Calculated properties

Q: What does MACE-MPA-0 (machine-learned potential) give for tetragonal In₂Cu₄YCe (#123)?
A: The arithmetic mean of the Voigt and Reuss shear moduli is 38.91 GPa, the Hill Young's modulus EH is 101.4 GPa, the elastic stiffness coefficient c11 is 140.5 GPa, the elastic stiffness coefficient c12 is 55.34 GPa, the elastic stiffness coefficient c13 is 62.76 GPa and the elastic stiffness coefficient c33 is 127.0 GPa.

Task: estimate the r2SCAN0 result for rhombohedral BaIn₂CaCl₆ (#146).
Answer: theoretical band gap Eg 5.45 eV